Calculated properties

crystal & symmetry & system & functional & remark & result & lab value \\
\hline
MnFe5Ni6 & P4/mmm & -3% biaxial strain in the (001) plane & GGA-PBEsol & - & density of states within about 0.4 eV of the Fermi level 1.000 states/eV per atom; spin polarisation near the Fermi level -4.18 %; largest spin moment on one atom 2.413 μB; energy relative to the unstrained cell 20.52 meV/atom; mean in-plane stress, positive in tension -9.940 GPa & - \\
TaMnFe$_4$ & P6$_3$mc & - & GGA-PBE & - & density of states within about 0.4 eV of the Fermi level 1.165 states/eV per atom; spin polarisation near the Fermi level -6.07 %; largest spin moment on one atom 3.032 μB & - \\
HfTi$_2$TaSi$_8$ & Pm & external pressure of 8 GPa & GGA-PBEsol & - & density of states within about 0.4 eV of the Fermi level 0.339 states/eV per atom & - \\
AlBP$_2$ & C2/m & - & vdW-DF-C09 & - & density of states within about 0.4 eV of the Fermi level 0.087 states/eV per atom & - \\
KLaCrO4 & Cmmm & spins ferromagnetic & GGA-PBE & - & density of states within about 0.4 eV of the Fermi level 0.365 states/eV per atom; spin polarisation near the Fermi level 99.06 %; largest spin moment on one atom 2.253 μB & - \\
schreibersite (Fe$_3$P) & - & uniaxially strained by +1% along [001] & GGA-PBEsol & - & density of states within about 0.4 eV of the Fermi level 0.973 states/eV per atom; spin polarisation near the Fermi level -22.56 %; largest spin moment on one atom 2.058 μB; energy relative to the unstrained cell 0.896 meV/atom; uniaxial stress, positive in tension 2.446 GPa & unstrained Fe3P (Fe3P type, I-4): ordered moment 2.12 μB (for Fe, Fe(I) site, neutron diffraction) \\
Zr$_3$NbO$_8$ & R$\bar{3}$m & - & GGA-PBEsol & doubtful & density of states within about 0.4 eV of the Fermi level 0.319 states/eV per atom & - \\
MnCd$_3$O$_4$ & P4/mmm & - & GGA-PBE & - & density of states within about 0.4 eV of the Fermi level 0.064 states/eV per atom; largest spin moment on one atom 4.454 μB & - \\
monoclinic Mo3ReS6Se2 & Cm & biaxial ε∥ = -2.25%, (100) plane & PBE+D3(BJ) & - & density of states within about 0.4 eV of the Fermi level 0.217 states/eV per atom; energy relative to the unstrained cell 13.28 meV/atom; mean in-plane stress, positive in tension -5.454 GPa & - \\
SnSi$_{11}$ & P3m1 & (0001) plane strained biaxially by -2.25%, remaining dimensions unchanged & GFN1-xTB (tight binding) & - & density of states within about 0.4 eV of the Fermi level 0.125 states/eV per atom; energy relative to the unstrained cell 14.85 meV/atom; mean in-plane stress, positive in tension -4.773 GPa & - \\
Ti$_2$GaS$_4$ & Fd$\bar{3}$m & external pressure of 9 GPa & rSCAN & - & density of states within about 0.4 eV of the Fermi level 0.605 states/eV per atom & - \\
HfMoSe5 & Pm & at p = 2.5 GPa & GGA-PBE & - & density of states within about 0.4 eV of the Fermi level 0.417 states/eV per atom & - \\
Hf$_3$Nb$_5$N$_8$ & Fmm2 & - & LAK & doubtful: the average over energy may be far from the value at the Fermi level itself, and can even change the other way & density of states within about 0.4 eV of the Fermi level 0.322 states/eV per atom & - \\
NbW$_2$Mo$_3$C$_6$ & P3m1 & - & GGA-PBEsol & - & density of states within about 0.4 eV of the Fermi level 0.289 states/eV per atom & - \\
Ta6CN2 & P312 & - & r²SCAN & - & density of states within about 0.4 eV of the Fermi level 0.287 states/eV per atom & - \\
Pb2SnHgTe4 & I4/mmm & - & GGA-PBE & doubtful & density of states within about 0.4 eV of the Fermi level 0.274 states/eV per atom & - \\